{"formula": "cubic Mo", "sg": "Im-3m", "case": "substitutional Al-S pair (both on Mo sites), supercell size: 108 sites", "xc": "r2SCAN", "Al-S distance (in the most stable configuration found) [Å]": 5.11}
{"formula": "antiferrodistortive O3SrTi", "case": "Rh_Ti, charge +1, spin 1, about C1 symmetry, nucleus: Rh with 6 O at 1.86 to 1.99 Å, part of the defect and with the most spin", "xc": "r2SCAN on HSE06 geometries", "remark": "transition-metal guests' couplings missed their lab check; some of the distortion may be the host's own; the orbital term is left out, and may be large", "isotropic ¹⁰³Rh hyperfine coupling a [MHz]": 34.3, "axial ¹⁰³Rh hyperfine coupling b (A∥ = a + 2b) [MHz]": -9.29}
{"formula": "surface reaction Ir(CH2CHCH2)(CO)3_ads → Ir(CO)3_ads + CH2CHCH2_ads on Ir(111) with an O precoverage of 7.4 × 10¹⁴ atoms/cm²", "case": "periodic surface cell of 1.61 square nanometres", "xc": "harmonic transition-state theory on r2SCAN+rVV10//rev-vdW-DF2", "remark": "the same calculation in rev-vdW-DF2 missed its lab check on clean surfaces' barriers; the barrier may be far too high, as the path may not begin at the reactant's lowest pose; a lower path, on which other bonds change too, may exist; may be too fast, as any rise to the separated fragments isn't counted", "log10 of the reaction probability per collision from the gas (300 °C, if the layer doesn't block it)": 0.0}
{"formula": "interstitial O in amorphous In-Ga-Zn oxide (In:Ga:Zn = 5:1:3)", "case": "at a site where it rests at charge 0 as a peroxide ion, with O bonded to Zn at 1.97 Å, In at 2.35 Å, and O bonded to In at 2.11 Å, In at 2.16 Å", "xc": "HSE06", "remark": "a learned potential made the glass; not checked against measurements, and a related check on crystals missed; a single hole may be bound too weakly; one site in one model", "transition level below conduction band (-1/-2) [eV]": 1.01, "transition level above valence band (-1/-2) [eV]": 1.03}